Calculated properties

## orthorhombic BeSiAs2 in Amm2
HSE results
enthalpy of formation: -0.24 eV per atom

## rhombohedral calcium palladium tin germanide (CaPdSnGe) in R3m
PET-MAD-S 1.6 (machine-learned potential) results
enthalpy of formation: -0.54 eV per atom

## C26H12Cl4GaSe14 in P21/m
r²SCAN+D3(BJ) results
enthalpy of formation: 0.09 eV per atom

## Mn2Ti2CSi2 in I4/mmm
r²SCAN results
remark: doubtful
enthalpy of formation: -0.49 eV per atom

## orthorhombic strontium platinum hydride (SrPtH4) in Immm
r²SCAN-L results
enthalpy of formation: -0.60 eV per atom

## monoclinic aluminum bismuth selenide (AlBiSe) in P21/m
r²SCAN+D3(BJ) results
enthalpy of formation: -0.50 eV per atom

## AlCu11 in C2/m
r²SCAN+rVV10 results
enthalpy of formation: -0.06 eV per atom

## triclinic C26H12Se8 in P-1
HSE06+D3(BJ) results
remark: doubtful: it includes the strain energy of another functional's geometry
enthalpy of formation: 0.24 eV per atom

## orthorhombic hafnium zirconium sulfide (Hf3ZrS8) in Pmmm
GGA-PBEsol results
enthalpy of formation: -1.31 eV per atom

## orthorhombic cadmium orthosilicate in Pbam
DFT-LDA results
remark: doubtful: it includes the strain energy of another functional's geometry
enthalpy of formation: -2.06 eV per atom

## rhombohedral titanium tungsten carbide (Ti2W2C3) in R-3m
r²SCAN+D3(BJ) results
enthalpy of formation: -0.37 eV per atom

## cubic intermetallic WRh7 in Fm-3m
r²SCAN+rVV10 results
enthalpy of formation: -0.10 eV per atom